DFT results

| Formula | Case | Functional | Remark | log10 of the relative uptake rate on Ru(0001) versus SiO2 at 250 °C | log10 of the relative uptake rate on Ru(0001) versus SiO2 at 350 °C |
|---|---|---|---|---|---|
| bare Ru(0001) surface relative to amorphous SiO2 with 4.1 OH nm⁻² | initial uptake of bis(acetylacetonato)dicarbonylruthenium after the inhibitor aniline (100 Pa; a layer with a one-molecule gap in each cell wherever it stays), precursor partial pressure 10 Pa | transition-state theory on optB88-vdW//r2SCAN+rVV10 (no better than guessing on published processes) | r2SCAN+rVV10 missed its lab check on sticking probabilities; first steps on ideal surfaces, not a film's selectivity; one patch of a glass that a learned potential made; the slab has a lower form; this approach missed its lab check on selectivity; uptake on Ru(0001) may be too high; uptake on SiO2 is rough | 9.8 | 8.8 |